compound  system  functional  remark  result
glassy Si₃N₄  reaction Si-N + H2S → Si-SH + H-N of one molecule with one Si-N bond, at one 1.74 Å bond picked as typical, with the attacked Si bonded to 4 N, and the leaving N to 3 Si at angles of 109° and 130° to the bond, with the molecule beside it, before it reacts  r2SCAN+rVV10  a learned potential made the glass; other bonds change too  distance of the departing nitrogen atom from the attacked silicon atom 1.73 Å; Si···S separation of the attacked centre and the guest molecule's S 3.03 Å; d(S_molecule–H_transferred) 1.34 Å; leaving N–transferred H separation 2.48 Å
Si₃₆N₂₂C₂₈H₅₄ model of a-SiCN:H at 39 at% H  reaction Si-N + HBr → Si-Br + H-N of one molecule with one Si-N bond, at one 1.76 Å bond picked as typical, with the attacked Si bonded to 1 H, 1 N and 2 C, and the leaving N to 3 Si at angles of 106° and 117° to the bond, at the transition state  r2SCAN+rVV10  the glass is a bond-switching model; the highest of 2 saddles  distance of the departing nitrogen atom from the attacked silicon atom 1.81 Å; Si···Br separation of the attacked centre and the guest molecule's Br 3.19 Å; d(Br_molecule–H_transferred) 1.52 Å; leaving N–transferred H separation 1.69 Å